DFT (r2SCAN) gives a W-on-Al substitution in wurtzite AlN (net magnetization 3 μB (q = 0), 4 μB (q = -1)) (remark: the spin is unsure; this method missed its lab check) a transition level above valence band (0/-1) of 4.03 eV and a transition level below conduction band (0/-1) of 0.88 eV.

LAK on r2SCAN geometries gives an In atom (bonded to 5 O at 2.11 to 2.21 Å) in amorphous oxide of In and Zn in the atomic ratio 5:1 (sample 7, generated by quenching, no defect introduced) (remark: such values missed their lab check, which had only other elements; a learned potential made the glass) a quadrupole coupling C_Q of ¹¹⁵In of -126 MHz.

TASK gives a Ge vacancy defect near the (001) Ge/GeO₂ interface (5.1 Å into Ge from interface 1, 4-fold Ge-coordinated site) (remark: one site in one model; not converged with the cell's size; the same calculation in HSE06 missed its lab check) a transition level above valence band of Ge (0/-1) of 0.10 eV and a transition level above valence band of Ge (-1/-2) of 0.24 eV.

PBEsol on rescaled r2SCAN geometries predicts that a free-standing [110] NW (diameter 1.94 nm) of cubic CoSi₂ [Fm3̄m, cubic] (89 atoms per unit cell, composition Co₃₀Si₅₉, T = 300 K, transport along the wire axis) (remark: not checked against measurements) has a ballistic conductance of 23.0 G₀, a ballistic conductance per cross-sectional area of 0.603 ×10¹⁵ S/m², a ratio to the bulk's ballistic conductance per area of 0.750 and a ratio to the bulk's conductivity (at the same constant relaxation time) of 0.373.

optB88-vdW//rev-vdW-DF2 gives Rh(C₂H₄)₂* ⟶ Rh(C₂H₄)* + C₂H₄* on Al/Rh-terminated RhAl(110) with an Al(CH₃) areal density of 4.0 per nm² (1.01 nm² surface supercell) (remark: the same calculation in rev-vdW-DF2 missed its lab check on clean surfaces' barriers; the layer rearranges into a lower form than its reference) a reverse activation barrier from the separately adsorbed products of 1.58 eV.

RPBE gives Co occupying W sites at the coincidence-lattice interface of tetragonal WSi₂(110) against Ti-terminated TiN(111) (solute coverage 1 atom per 0.71 nm², 4:9 coincidence cell, 0.2° rotation, TiN strained 1.2% and 0.4%) (remark: not checked against measurements; an idealized interface, with no sites tried inside the TiN) a segregation energy from a substitutional site in bulk WSi2 (negative if bound) (most stable site) of -1.94 eV.

ωB97X-D3(BJ) predicts that the abstraction Si(OCH₃)₄(g) + Cl(g) → Si(OCH₂)(OCH₃)₃(g) + HCl(g) has a reaction entropy at 298 K and 1 bar of 37.4 J/(mol K) and a zero-point contribution to the reaction enthalpy of -19.8 kJ/mol.

DFT (r2SCAN) predicts that an added Mg atom (bonded to 7 O at 2.02 to 2.48 Å; 3.2 Å into the monoclinic HfO2(010) from the electrode's outer plane) at Mg on Hf's site (3.2 Å into the monoclinic HfO2(010) from the electrode's outer plane) in a stack of Mo(110)/m-HfO₂(010)/Mo(110) (+5.6 O/nm²) (remark: one small model of the interface) has a Bader charge of Mg (ground state) of 1.77 e and a gain of electrons on the atom with a core hole (in the bands within about 1 eV of the Fermi level) of 0.02.

ωB97M-V//ωB97X-D3(BJ) gives gas-phase protolytic ligand exchange between GaF₃ and CH₃CH(CH₃)OH forming Ga(CH₃CH(CH₃)O)F₂ and HF a reaction enthalpy at 298 K of 11.3 kJ/mol, a Gibbs energy of reaction at 100 °C and 1 bar of 21.8 kJ/mol, a Gibbs energy of reaction at 200 °C and 1 bar of 25.3 kJ/mol, a Gibbs energy of reaction at 300 °C and 1 bar of 28.8 kJ/mol and a Gibbs energy of reaction at 400 °C and 1 bar of 32.2 kJ/mol.

LAK on r2SCAN geometries predicts that an O atom (bonded to 2 Ga and 1 Zn at 1.80 to 1.99 Å) in amorphous Ga-Zn oxide (Ga:Zn = 5:1) (defect-free, quenched sample 3) (remark: such values missed their lab check; a learned potential made the glass) has a quadrupole coupling C_Q of ¹⁷O of 4.51 MHz.

hybrid DFT (HSE06) gives a C interstitial defect in monoclinic ZrO₂ (M_tot = 1 μ_B at q = -1, M_tot = 0 μ_B at q = -2, metastable state at q = -2) (remark: one charge is never the lowest (negative U); such energies were too low in their lab check) a vertical emission energy if radiative (electron capture at charge -1) of 0.44 eV and a vertical photoionization energy (electron release from charge -2) of 2.78 eV.

LAK on r2SCAN geometries predicts that an O atom (bonded to 4 Zn; 3.02 Å from the defect) at an O vacancy (charge 0; the missing O was bonded to 2 In and 1 Zn; nearest metals In at 2.0 Å, In at 2.1 Å, Zn at 2.6 Å, Zn at 2.8 Å and Zn at 3.4 Å) in amorphous In-Zn oxide (In:Zn = 1:3) (remark: such values missed their lab check; a learned potential made the glass; it may ionize in a larger cell; the sign means little, as η is near 1) has a quadrupole coupling C_Q of ¹⁷O of 1.59 MHz.

rev-vdW-DF2 predicts that a 4-atom Pd cluster on bare β-Si₃N₄(0001) (lowest-energy isomer identified, without surface reaction) (remark: the same calculation in r2SCAN+rVV10 missed its lab check; a much lower form may have been missed; the surface is metastable, as it has a lower form) has a binding energy per atom against isolated adatoms (positive if bound) of -0.09 eV, an energy to detach one atom as an isolated adatom of -0.43 eV, an energy per atom relative to the bulk metal of 0.06 eV, a binding energy per atom against free atoms (positive if bound) of 3.96 eV and an energy to split into adsorbed clusters of 2 and 2 atoms of -0.43 eV.

LAK with a full core hole on r2SCAN geometries gives an O atom (of a hydroxyl; neighbours In at 2.22 Å (which has 5 O), In at 2.23 Å (5 O), In at 2.23 Å (6 O); H at 1.019 Å; 1.02 Å from the defect) at interstitial H (charge +1; as a hydroxyl; nearest metals Ga at 2.4 Å, In at 2.6 Å, In at 2.6 Å, In at 2.7 Å and In at 2.9 Å) in amorphous In-Ga oxide (In:Ga = 1:1) (1 eV broadening, energy scale calibrated to ZnO's measured peak) (remark: not checked against measurements; a learned potential made the glass) a peak cross-section of the O K-edge absorption (1st of 4 peaks) of 0.86 Mb, a peak cross-section of the O K-edge absorption (2nd of 4 peaks) of 1.13 Mb, a peak cross-section of the O K-edge absorption (3rd of 4 peaks) of 1.16 Mb and a peak cross-section of the O K-edge absorption (4th of 4 peaks) of 0.42 Mb.

DFT (r2SCAN) predicts that Ga on In's site with added H near the interface of amorphous HfO2 on amorphous In2O3 (3.1 Å into the amorphous In2O3 from interface 1) (remark: one site in one model; a metastable level in HSE06; the glass itself may hold the carrier; involves a charge at which the stack's own anions bond to each other; the same calculation in HSE06 missed its lab check) has a transition level above valence band of amorphous In2O3 (+3/+2) of 1.08 eV.

DFT (PBEsol) predicts that Pd grain-boundary diffusion in fcc Cu along the Σ5 (310)[001] symmetric tilt boundary (remark: the same calculation in r2SCAN missed its lab check) has an activation energy including any defect formation (along [001]) of 1.45 eV, an activation energy including any defect formation (along [1-30]) of 1.57 eV, an activation energy in the easiest direction minus the bulk's of -0.76 eV and an activation energy in the easiest direction minus the bulk's, plus the segregation energy of -1.22 eV.

HSE06 on r2SCAN geometries gives an ordered alloy with Ga on 1 of 16 Ge sites in Ge [Fd-3m] (neutral Ge15Ga cell of symmetry R3m, in tension along [111], other stresses relaxed) (remark: on a coarse k-mesh that may miss the band edges) a band gap (from the highest filled to the lowest empty level, so zero if the guest adds carriers, at r2SCAN's highest stress) of 0.00 eV.

RPBE on rescaled rev-vdW-DF2 geometries gives surface-bound atomic carbon on molybdenum (111) (most favorable site, 1.9 C atoms nm⁻²) (remark: the same calculation in rev-vdW-DF2 missed its lab check on pure metals) an adsorption energy (C taken from gaseous CH4 minus 2 H2, negative if exothermic) of 1.50 eV.

harmonic transition-state theory on rev-vdW-DF2 gives the reaction Ru(dmpd)2* → Ru(dmpd)* + dmpd* on Ru(0001) precovered with 1.3 dmpd per nm² (1.59 nm² cell, dmpd: 2,4-dimethylpentadienyl) (remark: this method missed its lab check on clean surfaces' barriers; the saddle is mainly another motion than the bond's breaking; may be too fast, as any rise to the separated fragments isn't counted) a log10 of the forward rate constant in s⁻¹ (200 °C) of 2.5, a log10 of the forward rate constant in s⁻¹ (300 °C) of 4.3 and a log10 of the forward rate constant in s⁻¹ (400 °C) of 5.7.

r2SCAN on r2SCAN+rVV10 geometries gives a Ru atom (in HORu; bonded to O, and to 2 O of the surface) of the adsorbed product of the step O-Ru(EtCp)* + H2O + H2O → O-Ru(OH)* + EtCpH + H2O (earlier: Ru(EtCp)(dmpd) binds at O-H and loses dmpd as Hdmpd; dmpd = 2,4-dimethylpentadienyl) on (101)-oriented α-cristobalite SiO₂ with a single-silanol surface concentration of 4.9 × 10¹⁴ cm⁻² (surface coverage 0.61 nm⁻²) (remark: the product may have lower forms; less sure, as electrons probably drifted into a level that the hole pulls down) a Bader charge of Ru (with the core hole, counting its charge) of 1.18 e, a local spin moment of Ru (with the core hole) of 2.48 μB and an adsorbate's gain of Bader electrons with the core hole (which overstates the charge transfer) of 0.69.

RPBE predicts that Ag at the Σ3 symmetric tilt boundary with (112) boundary plane and [11̄0] tilt axis in fcc Rh (one solute per 0.71 nm² of boundary area) (remark: only its sign in r2SCAN was checked against measurements) has a Rice-Wang change in the work of separation per solute atom (negative if embrittling) (solute left where the cleavage finds it) of -0.32 eV.

PBEsol ΔSCF on r2SCAN geometries gives a P-on-Si substitution next to Si on the Hf site in hafnon (HfSiO₄) (charge -1, atom: P with 4 O at 1.50 to 1.56 Å, part of the defect) (remark: such values missed their lab check, which had only other elements) a core-level P 2p binding-energy shift (relative to P on Si's site at charge +1) of -1.06 eV.

rev-vdW-DF2 gives an adlayer of NH2 on Al/Cu-terminated η2-CuAl(001) (axes b < c < a) (1.23 nm² cell) (remark: the surface itself rearranges) a work function (4.1 per nm²) of 3.01 eV, a mean Bader charge per adsorbate (4.1 per nm²) of -0.87 e, a work function (5.7 per nm²) of 2.62 eV, a mean Bader charge per adsorbate (5.7 per nm²) of -0.90 e, a work function (8.1 per nm²) of 2.69 eV and a mean Bader charge per adsorbate (8.1 per nm²) of -0.85 e.

DFT (r2SCAN) gives an In atom (bonded to 6 O; 2.95 Å from the defect) at interstitial H (charge +1; as a hydroxyl; nearest metals In at 2.8 Å, In at 2.9 Å, In at 2.9 Å, In at 3.0 Å and In at 3.0 Å) in a-In–Ga–Zn–O with cation ratio In:Ga:Zn = 10:1:1 (remark: not checked against measurements; a learned potential made the glass; includes a lasting rearrangement of the glass; without the cell's charged background, about 0.2 eV higher per unit of positive charge; with the core hole its sign may differ) an initial-state In 1s binding-energy shift (relative to its element's mean in the defect-free film) of -0.03 eV and an initial-state In 1s binding-energy shift (relative to the same atom without the defect) of 0.12 eV.